{"compound": "Ta6MoFe", "space_group": "I4/mmm", "method": "revTPSS", "magnetic moment [μB/atom]": 0.0}
{"compound": "Er5Al", "space_group": "P-62m", "method": "r2SCAN+rVV10", "remark": "4f moments left out; the magnetic order is undecided", "magnetic moment [μB/atom]": 0.1}
{"compound": "GeO2", "space_group": "Fdd2", "method": "r2SCAN+rVV10", "magnetic moment [μB/atom]": 0.0}
{"compound": "LaRh3Ge2", "space_group": "P63/mmc", "method": "r2SCAN", "magnetic moment [μB/atom]": 0.0}
{"compound": "Sc4Ir7Si6", "space_group": "Im-3m", "method": "r2SCAN", "magnetic moment [μB/atom]": 0.0}
{"compound": "Ba2SmSbO6", "space_group": "Fm-3m", "method": "r2SCAN", "remark": "4f moments left out", "magnetic moment [μB/atom]": 0.0}
{"compound": "FeIr", "space_group": "R-3m", "method": "r2SCAN", "magnetic moment [μB/atom]": 0.0}
{"compound": "MgCdSe2", "space_group": "I-42d", "method": "r2SCAN", "magnetic moment [μB/atom]": 0.0}
{"compound": "zinc-blende GaAs", "space_group": "F-43m", "method": "r2SCAN+rVV10", "magnetic moment [μB/atom]": 0.0}
{"compound": "MgMn6O12", "space_group": "Cc", "method": "r2SCAN", "magnetic moment [μB/atom]": 0.0}
{"compound": "Fe6Ga2B", "space_group": "Fm-3m", "method": "r2SCAN", "magnetic moment [μB/atom]": 1.6}
{"compound": "FeGa", "space_group": "R-3m", "method": "r2SCAN", "magnetic moment [μB/atom]": 1.2}
{"compound": "La2W2O9", "space_group": "P21/c", "method": "r2SCAN+U", "magnetic moment [μB/atom]": 0.0}
{"compound": "Rb5Sb2As2", "space_group": "C2/m", "method": "r2SCAN", "magnetic moment [μB/atom]": 0.0}
{"compound": "SrTa4O6", "space_group": "P4/mmm", "method": "r2SCAN", "magnetic moment [μB/atom]": 0.0}
{"compound": "mu-Ta7Fe6", "method": "r2SCAN+rVV10", "magnetic moment [μB/atom]": 0.0}
{"compound": "YPt2Si2", "space_group": "I4/mmm", "method": "r2SCAN+rVV10", "magnetic moment [μB/atom]": 0.0}
{"compound": "Mg2CdSeS2", "space_group": "Cmc21", "method": "r2SCAN", "magnetic moment [μB/atom]": 0.0}
{"compound": "AgZn2InS4", "space_group": "I-42m", "method": "r2SCAN", "magnetic moment [μB/atom]": 0.0}
{"compound": "LiH (lithium hydride)", "space_group": "Fm-3m", "method": "r2SCAN", "magnetic moment [μB/atom]": 0.0}
{"compound": "Sr2Pb3O8", "space_group": "C2/m", "method": "r2SCAN", "magnetic moment [μB/atom]": 0.0}
{"compound": "Na2UTeO7", "space_group": "Ama2", "method": "r2SCAN", "magnetic moment [μB/atom]": 0.0}
{"compound": "Cd4Te3S", "space_group": "Pmm2", "method": "r2SCAN+rVV10", "magnetic moment [μB/atom]": 0.0}
{"compound": "Hf3Ge2", "space_group": "P4/mbm", "method": "r2SCAN", "magnetic moment [μB/atom]": 0.0}